Task: estimate the SevenNet-l3i5 (machine-learned potential) result for Al4HfZrC5 (R3m) (-2% biaxial strain in the (0001) plane).
Answer: elastic strain energy 13.18 meV per atom and average of the two in-plane principal stresses (tension taken as positive) -8.999 GPa

Task: estimate the GFN1-xTB (tight binding) result for NbRu3O8 (Cmmm) (+1% biaxial strain in the (100) plane).
Answer: elastic strain energy 1.923 meV per atom and average of the two in-plane principal stresses (tension taken as positive) 3.045 GPa

Q: What does PET-OMat-S (machine-learned potential) give for ZrNbO4 (R-3m) (-0.75% [11-20] uniaxial strain)?
A: The elastic strain energy is 0.488 meV per atom and the stress along the uniaxial loading direction (positive for tension) is -1.937 GPa.

Q: What does SevenNet-0 (machine-learned potential) give for CrW3C2N2 (Fmm2) (+1.2% biaxial strain parallel to (001))?
A: The elastic strain energy is 4.859 meV per atom and the average of the two in-plane principal stresses (tension taken as positive) is 6.349 GPa.